crystal; symmetry; system; theory; result
monoclinic CuNb6Ni2Pt3; C2/m, No. 12; -; DFT (r2SCAN); electronic DOS in a window of about ±0.4 eV centered on the Fermi energy 0.658 states/eV per atom
tetragonal CoNb4PdTi6; I4/mmm, No. 139; (110) plane strained biaxially by +1.5%; DFT (LDA); "electronic DOS in a window of about ±0.4 eV centered on the Fermi energy 1.232 states/eV per atom; average of the two in-plane principal stresses (tension taken as positive) 1.841 GPa"
TaNb3P3N; Cm; -; DFT (LDA); electronic DOS in a window of about ±0.4 eV centered on the Fermi energy 0.226 states/eV per atom
hexagonal Co6GaSn4Zn; P6/mmm, No. 191; -; GAM; "electronic DOS in a window of about ±0.4 eV centered on the Fermi energy 1.087 states/eV per atom; spin polarization near E_F -72.32 %; highest spin magnetic moment among all atomic sites 1.431 μ_B"
rhombohedral Al3Y; R-3m, No. 166; -; hybrid DFT (HSE06); electronic DOS in a window of about ±0.4 eV centered on the Fermi energy 0.267 states/eV per atom
orthorhombic GaPdRhZn; Cmm2, No. 35; -; hybrid DFT (HSE06); electronic DOS in a window of about ±0.4 eV centered on the Fermi energy 0.252 states/eV per atom
tetragonal Ag3BaGa; I4mm, No. 107; -; r²SCAN+D3(BJ); electronic DOS in a window of about ±0.4 eV centered on the Fermi energy 0.447 states/eV per atom
tetragonal Ba2GeMg4Si3Sr2; I4mm, No. 107; -; DFT (r2SCAN); electronic DOS in a window of about ±0.4 eV centered on the Fermi energy 0.096 states/eV per atom
tetragonal FeNb5; P4/mmm, No. 123; -; PBEsol+SOC; "electronic DOS in a window of about ±0.4 eV centered on the Fermi energy 1.043 states/eV per atom; highest spin magnetic moment among all atomic sites 1.164 μ_B; largest absolute orbital contribution to an atom's magnetic moment 0.032 μ_B"
tetragonal B3CMn8; P422, No. 89; -; DFT (r2SCAN); "electronic DOS in a window of about ±0.4 eV centered on the Fermi energy 1.007 states/eV per atom; highest zone-center phonon frequency of the computed cell 634.6 cm^-1"
tetragonal BiLa4Pb3Zr4; I4mm, No. 107; -; DFT (r2SCAN); "electronic DOS in a window of about ±0.4 eV centered on the Fermi energy 1.050 states/eV per atom; highest zone-center phonon frequency of the computed cell 185.9 cm^-1; mixing enthalpy with respect to P4/nmm LaZrBi and P4/nmm LaZrPb -2.279 meV per atom"
tetragonal Ag2AlGd2Y; I4mm, No. 107; -; optB86b-vdW+U; "electronic DOS in a window of about ±0.4 eV centered on the Fermi energy 0.736 states/eV per atom; spin polarization near E_F 19.63 %; highest spin magnetic moment among all atomic sites 6.991 μ_B"
tetragonal Al4Ir5Mo2Ru; I4/mmm, No. 139; uniaxially strained by -1.6% along [100]; BEEF-vdW; electronic DOS in a window of about ±0.4 eV centered on the Fermi energy 0.332 states/eV per atom
tetragonal Hf3In8Ta; I4/mmm, No. 139; -; rev-vdW-DF2; electronic DOS in a window of about ±0.4 eV centered on the Fermi energy 0.602 states/eV per atom
trigonal Ba3O9Sc2Zr; P-3m1, No. 164; (11-20) plane strained biaxially by +4.5%; DFT-PBEsol; "electronic DOS in a window of about ±0.4 eV centered on the Fermi energy 0.792 states/eV per atom; energy relative to the unstrained structure 38.96 meV per atom; average of the two in-plane principal stresses (tension taken as positive) 8.847 GPa"
Sc6Sn2SiTe3; C2/m; at 0.5 GPa; AM05; electronic DOS in a window of about ±0.4 eV centered on the Fermi energy 0.342 states/eV per atom
ZnCdGeSiAs4; I-4; -; r²SCAN+rVV10; electronic DOS in a window of about ±0.4 eV centered on the Fermi energy 0.102 states/eV per atom
hexagonal AsAuBa; P-6m2, No. 187; -; DFT-PBEsol; electronic DOS in a window of about ±0.4 eV centered on the Fermi energy 0.280 states/eV per atom
orthorhombic CuSc4Sn4Zn3; Imm2, No. 44; -; DFT (LDA); electronic DOS in a window of about ±0.4 eV centered on the Fermi energy 0.453 states/eV per atom
trigonal Re2S7SeTa2; P3m1, No. 156; -; HSE06+D3(BJ); "electronic DOS in a window of about ±0.4 eV centered on the Fermi energy 0.347 states/eV per atom; spin polarization near E_F 18.23 %; highest spin magnetic moment among all atomic sites 0.759 μ_B"
CuPt-type GaSb0.5As0.5; -; superlattice, 1/1 stacking; DFT (r2SCAN); electronic DOS in a window of about ±0.4 eV centered on the Fermi energy 0.033 states/eV per atom
monoclinic Ca2GeSiZn2; C2/m, No. 12; -; DFT (LDA); electronic DOS in a window of about ±0.4 eV centered on the Fermi energy 0.284 states/eV per atom
rhombohedral Al3Ga4NSb6; R3m, No. 160; -; DFT-PBEsol; electronic DOS in a window of about ±0.4 eV centered on the Fermi energy 0.105 states/eV per atom
monoclinic Bi2S3SbSc6; C2/m, No. 12; uniaxially strained by -0.8% along [010]; DFT (r2SCAN); "electronic DOS in a window of about ±0.4 eV centered on the Fermi energy 0.474 states/eV per atom; energy relative to the unstrained structure 0.455 meV per atom; uniaxial tensile stress (negative in compression) -0.862 GPa"